Simulation summary

[DFT-LDA] rock-salt InAs [Fm-3m]: density of states within about 0.2 eV of the Fermi level = 0.569 states/eV per atom, mean Fermi velocity = 8.499 10⁵ m/s
[DFT-LDA] Ga8P7As [Cm]: theoretical smallest direct gap = 1.411 eV